Simulation summary

Formula & Space group & Case & Theory & Remark & Result \\
\hline
Ti2N & P4_2/mnm & diffusion of interstitial B, ∥ [001] (fastest axis), P_B2H6 = P_H2 = 1 bar, dilute behavior assumed, formation of compound phases excluded & r²SCAN+rVV10 + harmonic transition-state theory on rescaled r²SCAN geometries and vibrations & not checked against measurements; one saddle of the network is mostly a move of host atoms, with an assumed prefactor; beyond the dilute limit, so only a formal value & log10 of the permeability in atoms/(m s) (100 °C) 15.0; log10 of the permeability in atoms/(m s) (400 °C) 20.5; log10 of the permeability in atoms/(m s) (800 °C) 23.2 \\
amorphous gallium zinc oxide (1:5 Ga:Zn) with one O replaced by F & - & fourfold O site in the pristine host, with Ga at 1.87 Å and Zn at 2.02, 2.03 and 2.12 Å & HISS & a learned potential made the glass; not checked against measurements; one site in one model; includes a lasting rearrangement of the glass & Fermi level, counted upwards from the conduction band minimum, at which the ion takes two electrons and parts into a neutral O vacancy and a distant ion (charge +1) 0.38 eV \\
reaction Ti(CH3CH(CH3)O)4* → Ti(CH3CH(CH2)O)(CH3CH(CH3)O)3* + H* on Si/Ti-terminated C54-TiSi2(131) (axes a < b < c) & - & - & r²SCAN+rVV10//rev-vdW-DF2 & this method puts whole depositions too far uphill & reaction energy (each species adsorbed separately) 0.14 eV \\
amorphous indium zinc oxide with an atomic In:Zn ratio of 1:1 & - & O atom (neighbours Zn at 1.97 Å (which has 4 O), In at 2.09 Å (4 O), In at 2.16 Å (6 O), Zn at 2.23 Å (4 O); 2.84 Å from the defect) at an O vacancy (charge 0; the missing O was bonded to 3 In; nearest metals In at 2.0 Å, In at 2.3 Å, In at 2.6 Å, Zn at 3.2 Å and Zn at 3.3 Å), 1 eV broadening, energies calibrated against the measured ZnO peak & r²SCAN with a full core hole & not checked against measurements; a learned potential made the glass; it may ionize in a larger cell & peak cross-section of the O K-edge absorption (1st of 4 peaks) 1.03 Mb; peak cross-section of the O K-edge absorption (2nd of 4 peaks) 0.58 Mb; peak cross-section of the O K-edge absorption (3rd of 4 peaks) 0.48 Mb; peak cross-section of the O K-edge absorption (4th of 4 peaks) 0.40 Mb \\
GaF3(01-12), fivefold site & - & reaction Ga(NMe3)* + 3 F* → Ga vacancy + GaF3(NMe3)(g) at a top Ga atom (originally bonded to 5 F), 2.01 nm^2 surface supercell & HSE06-D3(BJ)//r²SCAN+rVV10 & not checked against measurements & desorption energy of the etch product 4.21 eV \\
Ir on Ta's site in amorphous Ta4N5 & - & mean over sites & RPBE on r²SCAN geometries & not checked against measurements; a learned potential made the glass; some hops differ from the host atom's; only 2 sites gave a value; sites were chosen for an easy hop of the host's atom & binding energy to a neighbouring Ta vacancy (positive if they attract) -0.60 eV \\
Zn_Ni substitution at the Σ3 (111)[1-10] STGB in CsCl-type NiAl & - & solute coverage of 7.04 nm⁻² & r²SCAN & - & shortest Zn-Ni distance 2.36 Å; shortest Zn-Al distance 2.56 Å; Bader charge of the Zn solute -0.77 e; expansion normal to the boundary, relative to the clean one 0.28 Å \\
bixbyite Y2O3 & - & Zr-Si pair (Zr_Y–Si_Y), charge -2, C1 symmetry, local vibrational mode: the only one found about its light atoms, mainly a stretch of O-Si & r²SCAN & its lab check passed, but had no case like this & harmonic wavenumber 673 cm-1; harmonic wavenumber (³⁰Si in place of ²⁸Si at the defect's Si) 669 cm-1; harmonic wavenumber (¹⁸O in place of ¹⁶O at an O 1.77 Å from the defect's Si) 653 cm-1 \\